| Formula | Space group | Theory | Result |
|---|---|---|---|
| ZrWCo | Imma | r2SCAN meta-GGA | D_calc 11.34 g/cc; formation energy ΔE_cp relative to the most competing phases 155 meV per atom; cohesive energy 6.18 eV/atom; total DOS at the Fermi energy 0.95 per eV per atom |
| iron gallium fluoride (FeGaF6) | #148 | r²SCAN+U | D_calc 4.12 g/cc; formation energy ΔE_cp relative to the most competing phases 7 meV per atom |